First-principles data

the reaction CH3CH2OH* → CH3CHOH* + H* on Rh(111) precovered with 3.0 CH2CHCH2 per nm², 1.01 nm² cell by r2SCAN+rVV10//rev-vdW-DF2 (remark: not checked against measurements; the slab's lower magnetic state isn't used) => reaction energy at infinite separation of the adsorbed species 0.06 eV
the reaction Ir(cyclo[CCH2CH2CHCHCH2CH2CH])(MeCp)* → Ir(MeCp)* + cyclo[CCH2CH2CHCHCH2CH2CH]* on Ir(111) precovered with 3.7 N per nm², 1.61 nm² cell by optB88-vdW//rev-vdW-DF2 (remark: this method puts whole depositions too far uphill; an adsorbate's ring lies on the surface, and has nearly left its metal) => reaction energy at infinite separation of the adsorbed species -0.27 eV
F atom transfer from adsorbed AlClF$_{2}$ to the Al-terminated NiAl(100) surface, leaving AlClF* by optB88-vdW//rev-vdW-DF2 (remark: this method puts whole depositions too far uphill) => reaction energy at infinite separation of the adsorbed species 0.09 eV
adsorbed CH$_{3}$CHCH$_{2}$ → adsorbed CH$_{3}$CCH$_{2}$ + adsorbed H on θ-CuAl$_{2}$(101) with Al/Cu termination by optB88-vdW//rev-vdW-DF2 (remark: not checked against measurements) => reaction energy at infinite separation of the adsorbed species -0.08 eV